Sn2ZrPtS8 (tin zirconium platinum sulfide), 2D form by HSE03 => valence band maximum below the vacuum level 6.92 eV
Cr1 Ge1 Te3 (R-3), 2D form, 2 layers by r²SCAN+rVV10 => valence band maximum below the vacuum level 5.11 eV
rhombohedral antimony triiodide, 2D form, 1 layer by DFT-HSE06 => valence band maximum below the vacuum level 6.55 eV
InScN2 (indium scandium nitride) (Pna21), (010) slab, 10.6 Å film by DFT-PBEsol => valence band maximum below the vacuum level 4.54 eV